Q: What does DFT-PBE give for MgCoO$_2$ (space group P3m1, trigonal) (remark: not the ground state)?
A: The largest atomic spin magnetic moment is 2.461 Bohr magnetons.

Task: estimate the DFT-PBEsol result for MgZn$_5$Se$_3$Te$_3$ (space group P3m1, trigonal).
Answer: m$_h$* (harmonic average over directions) 0.241 m_0

Task: estimate the PBE+D3(BJ) result for HfZrSnS$_6$ (space group P3m1, trigonal).
Answer: atomic volume 21.9 Å³/atom

Task: estimate the MACE-MPA-0 (machine-learned potential) result for InGa$_3$P$_2$As$_2$ (space group Pmm2, orthorhombic) ((001) biaxial strain, ε = +0.5%).
Answer: ΔE vs. the undeformed cell 0.344 meV/atom and mean in-plane stress (negative in compression) 0.460 GPa